AgGa5Bi [P4/mmm, tetragonal]; DFT-r2SCAN; ħω_p (intraband, unscreened): 8.07 eV; smallest principal value of unscreened ħω_p: 7.85 eV; lowest plasmon energy: 13.78 eV; plasmonic quality factor −ε_1/ε_2 at 633 nm: 1.5; solar absorptance of an opaque sample: 16 %; daylight transmittance of a 10 nm film: 13 %
La2ZnSb4 [P-4m2, tetragonal]; r2SCAN+rVV10; ħω_p (intraband, unscreened): 4.43 eV; smallest principal value of unscreened ħω_p: 1.69 eV; lowest plasmon energy: 14.15 eV; solar absorptance of an opaque sample: 50 %; daylight transmittance of a 10 nm film: 30 %; spectral width of the hyperbolic regime: 0.45 eV
Ba2AgGe [P2_1/m, monoclinic]; DFT-r2SCAN; ħω_p (intraband, unscreened): 2.10 eV; smallest principal value of unscreened ħω_p: 1.56 eV; lowest plasmon energy: 8.45 eV; solar absorptance of an opaque sample: 56 %; daylight transmittance of a 10 nm film: 38 %; spectral width of the hyperbolic regime: 0.00 eV
LiPdIn2 [Fm-3m]; DFT-r2SCAN; ħω_p (intraband, unscreened): 7.05 eV; lowest plasmon energy: 12.00 eV; solar absorptance of an opaque sample: 32 %; daylight transmittance of a 10 nm film: 20 %; average interband ε₂ between 800 and 2500 nm: 19
Ni2CoSe4 [Imma, orthorhombic]; DFT-r2SCAN; ħω_p (intraband, unscreened): 3.04 eV; smallest principal value of unscreened ħω_p: 2.98 eV; lowest plasmon energy: 20.84 eV; plasmonic quality factor −ε_1/ε_2 at 633 nm: 0.02; solar absorptance of an opaque sample: 44 %; daylight transmittance of a 10 nm film: 26 %
Mg2RhIn2 [I4_1/amd, tetragonal]; DFT-r2SCAN; ħω_p (intraband, unscreened): 5.83 eV; smallest principal value of unscreened ħω_p: 4.50 eV; lowest plasmon energy: 11.77 eV; plasmonic quality factor −ε_1/ε_2 at 633 nm: 0.52; solar absorptance of an opaque sample: 32 %; daylight transmittance of a 10 nm film: 28 %
MgPd4PtAs [P4/mmm, tetragonal]; DFT-r2SCAN; ħω_p (intraband, unscreened): 4.34 eV; smallest principal value of unscreened ħω_p: 4.00 eV; plasmonic quality factor −ε_1/ε_2 at 633 nm: 0.32; solar absorptance of an opaque sample: 38 %; daylight transmittance of a 10 nm film: 22 %; spectral width of the hyperbolic regime: 0.00 eV
ScTi2Ir3 [P4/mmm, tetragonal]; DFT-r2SCAN; ħω_p (intraband, unscreened): 3.94 eV; smallest principal value of unscreened ħω_p: 3.55 eV; lowest plasmon energy: 12.46 eV; solar absorptance of an opaque sample: 44 %; daylight transmittance of a 10 nm film: 15 %; spectral width of the hyperbolic regime: 0.00 eV